{"formula": "2H-AlN", "case": "O–Sc defect pair (O_N–Sc_Al), net charge -1 e", "xc": "DFT (r2SCAN)", "Bader charge of one N atom 3.4 Å from the defect center [e]": -2.43, "N Bader charge averaged over 2 atoms located 3.5 Å from the center of the defect [e]": -2.40, "Al Bader charge averaged over 2 atoms located 3.7 Å from the center of the defect [e]": 2.40, "Bader charge of one N atom 4.5 Å from the defect center [e]": -2.39}
{"formula": "wurtzite GaN", "case": "Ge–Zn defect pair (Ge_Ga–Zn_Ga), net charge 0 e", "xc": "DFT (r2SCAN)", "Bader charge of one N atom 1.1 Å from the defect center [e]": -1.60, "N Bader charge averaged over 2 atoms located 2.5 Å from the center of the defect [e]": -1.61, "N Bader charge averaged over 2 atoms located 2.6 Å from the center of the defect [e]": -1.60, "Bader charge of one Ga atom 2.7 Å from the defect center [e]": 1.61, "Ga Bader charge averaged over 2 atoms located 2.8 Å from the center of the defect [e]": 1.62, "Bader charge of one N atom 3.3 Å from the defect center [e]": -1.61}
{"formula": "(-111)-oriented monoclinic HfO2 with a hydroxylated surface holding 2.3 terminal OH, 2.3 bridged OH and 2.3 H2O per square nanometre", "case": "N atom (in C6H18N3Zr; bonded to 2 C and Zr, and to Hf of the surface) of the adsorbed product of the step O-H* + Zr(NMe2)4 → O-Zr(NMe2)3* + HNMe2, areal coverage of 0.76 per square nanometer", "xc": "r2SCAN on r2SCAN+rVV10 geometries", "remark": "the product may have lower forms", "net Bader charge of the nitrogen atom in the ground state [e]": -1.30, "Q_Bader of N (final state, incl. core-hole charge) [e]": -1.22, "gain in QTAIM electron population of the adsorbate due to the core hole (exaggerates the charge transfer)": 0.20}